Crystal, System, Theory, Remark, Result
H-terminated Ge(111) (one H per surface Ge atom), "etch step (*Ge)SiHCl2 + HCl(g) → *GeH + SiHCl3(g) (HCl breaking the last Si-Ge back bond), 1.25 nm² surface cell", r²SCAN+rVV10, "its k-points omit Γ, so the gap may be too wide", "E_LUMO − E_vac of the slab (after the step, any gaseous product desorbed) -3.20 eV"
α-cristobalite SiO2(101) with 4.9 single silanols per nm², "reaction O-Hf(OiPr)3* → O-HfH(OiPr)2* + Me2C=O (β-hydride elimination; following O-H* + Hf(OiPr)4 → O-Hf(OiPr)3* + iPrOH; the grafted Hf is bonded to one O and one OH of the surface), 1.63 nm² cell", HSE06-D3(BJ)//r²SCAN+rVV10, -, E_LUMO of the reacted slab vs. vacuum (any gas-phase product removed) -1.16 eV